formula & case & functional & remark & ground-state q$_{Bader}$(Mo) [e] & net Bader charge of the core-ionized molybdenum atom, core-hole charge included [e] & initial-state Mo 3d5/2 CLS range over like atoms (max − min) [eV] \\
\hline
clean Mo(110) & surface Mo atom (bonded to 10 Mo, and to Ga of the adsorbate; level with the adsorbate-free surface's top heavy atom; one of 3 alike) beside reacted GaMe3 (split into CH3Ga (on Mo) and 2 × CH3 (on Mo)), adsorbed at a surface density of 0.89 × 10¹⁴ per cm² & r²SCAN on r²SCAN+rVV10 geometries & other products may be lower & -0.06 & -0.52 & 0.19 \\